r2SCAN+rVV10 predicts that a surface O atom (bonded to H and Al, and to Mo of the adsorbate; 0.5 Å below the adsorbate-free surface's top heavy atom) beside reacted Mo(NMe2)4 (turned into C8H25MoN4 (with H from the slab, on O)) on amorphous Al2O3 with 7.2 OH per nm² (coverage 0.90 per nm²) (remark: one small patch, and a learned potential made the glass; the surface is metastable, as it has a lower form; other products may be lower) has a d(O–H) of 0.96 angstrom, a d(O–Al) of 1.89 angstrom and a bond length between surface O and adsorbate Mo of 2.16 angstrom.
r2SCAN+rVV10 predicts that a surface O atom (bonded to H and Si, and to Mo of the adsorbate; donating an H bond to O; level with the adsorbate-free surface's top heavy atom) beside intact adsorbed MoOCl4 on a-SiO2 with OH coverage of 4.1 nm⁻² (coverage 0.69 per nm²) (remark: one small patch, and a learned potential made the glass; the surface is metastable, as it has a lower form) has a d(O–H) of 1.00 angstrom, a d(O–Si) of 1.63 angstrom, a bond length between surface O and adsorbate Mo of 2.42 angstrom and a H···O distance of the donated hydrogen bond of 1.57 angstrom.
r2SCAN+rVV10 gives a surface O atom (bonded to H and 2 Hf; donating an H bond to S; 0.1 Å above the adsorbate-free surface's top heavy atom) beside reacted EtSH (split into C2H5S (on Hf) and H (on O)) on clean m-HfO2(-111) (coverage 0.76 per nm²) (remark: other products may be lower) a d(O–H) of 0.97 angstrom, a d_min(O–Hf) of 2.14 angstrom, a max. O-Hf bond distance of 2.17 angstrom and a H···S distance of the donated hydrogen bond of 2.54 angstrom.
r2SCAN+rVV10 predicts that a surface O atom (bonded to H and Zn, and to Zr of the adsorbate; donating an H bond to O; 0.5 Å above the adsorbate-free surface's top heavy atom) beside the adsorbed product of the step O-H* + Zr(NMe2)4 → O-Zr(NMe2)3* + HNMe2 on hydroxylated wurtzite ZnO(0001) (5.6 bridging OH/nm²) (coverage 0.92 per nm²) (remark: the slab has an unscreened polarization field; the product may have lower forms) has a d(O–H) of 0.99 angstrom, a d(O–Zn) of 1.99 angstrom, a bond length between surface O and adsorbate Zr of 2.08 angstrom and a H···O distance of the donated hydrogen bond of 1.73 angstrom.
r2SCAN+rVV10 predicts that a surface O atom (bonded to H and Ga, and to W of the adsorbate; donating an H bond to O; 1.4 Å below the adsorbate-free surface's top heavy atom) beside the adsorbed product of the step O-WF5* + H2O → O-WF4(OH)* + HF (earlier: WF6 binds at O-H and loses F as HF) on a-InGaZnO4 with OH coverage of 6.9 nm⁻² (coverage 0.86 per nm²) (remark: one small patch, and a learned potential made the glass; the surface is metastable, as it has a lower form; the product may have lower forms) has a d(O–H) of 0.97 angstrom, a d(O–Ga) of 2.00 angstrom, a bond length between surface O and adsorbate W of 2.04 angstrom and a H···O distance of the donated hydrogen bond of 2.26 angstrom.
r2SCAN+rVV10 gives an O atom (bonded to H and C, and to Ge of the surface) of intact adsorbed EtOH on bare Ge(100), with buckled dimers (p(2×2)) (coverage 0.78 per nm²) a d(O–H) of 0.97 angstrom, a d(O–C) of 1.46 angstrom, a bond length between adsorbate O and surface Ge of 2.12 angstrom and a height h above the top non-H atom of the adsorbate-free slab of 1.3 angstrom.
r2SCAN+rVV10 gives an O atom (in C2HF3O2; bonded to H and C) of reacted CF3COOH (inserted into a surface Si-Si bond) on Si(100)-(2×1) with every dimer capped by one OH and one H, the OH groups aligned on one side of the row (coverage 0.85 per nm²) (remark: other products may be lower) a d(O–H) of 0.97 angstrom, a d(O–C) of 1.40 angstrom and a height h above the top non-H atom of the adsorbate-free slab of 0.1 angstrom.